Within rev-vdW-DF2, the formation of CH3C(CH3)OH* and H* from CH3CH(CH3)OH* on the Rh(111) slab with Cp preadsorbed at a surface density of 1.9 nm⁻² (1.57 nm² cell) (remark: this method missed its lab check on clean surfaces' barriers; the clean surface's cell may differ in width) is found to have a difference in gas-referenced transition-state energy between the covered and clean surfaces (covered − clean) of 0.13 eV.